Computed values

gaseous SeMe, name: methylselenium / ωB97M-V//ωB97X-D3(BJ) / Se(4p) character of the attached electron's orbital at the anion's equilibrium geometry 95 % / root-mean-square radius of the excess electron's orbital at the optimized anion geometry 1.6 Å
gaseous Se(OH)(OMe), name: hydroxo(methoxo)selenium / ωB97M-V//ωB97X-D3(BJ) / Se(4p) character of the attached electron's orbital at the anion's equilibrium geometry 65 % / O(2p) character of the attached electron's orbital at the anion's equilibrium geometry 30 % / root-mean-square radius of the excess electron's orbital at the optimized anion geometry 1.7 Å
gaseous SeOBr2, name: dibromooxoselenium / ωB97M-V//ωB97X-D3(BJ) / Se(4p) character of the attached electron's orbital at the anion's equilibrium geometry 52 % / O(2p) character of the attached electron's orbital at the anion's equilibrium geometry 29 % / Br(4p) character of the attached electron's orbital at the anion's equilibrium geometry 18 % / root-mean-square radius of the excess electron's orbital at the optimized anion geometry 1.9 Å